| formula | symmetry | system | method | E_cleav [meV/Å^2] | isotropic surface stress f (tensile positive) [N/m] |
|---|---|---|---|---|---|
| BiInS | C2/m | (100) surface, ending in S over Bi | r²SCAN+rVV10 | 21.9 | 0.1 |